Computed values

the reaction Hf(NH)F2* + H* → Hf(NH)F* + HF* on Hf/N-terminated HfN(100) was studied in rev-vdW-DF2 (remark: freeing the products takes more than this barrier; a reactant or product has no intact minimum), where its r(Hf···F) of the scissile bond in the transition structure equals 3.37 Å, its TS F···H distance (bond formation) equals 1.00 Å, its magnitude of the imaginary vibrational wavenumber at the saddle point, slab kept rigid equals 71 1/cm, its net Bader charge of the adsorbate at the transition state equals -0.66 e and its ZPE(TS) − ZPE(reactant state) equals 0.05 eV.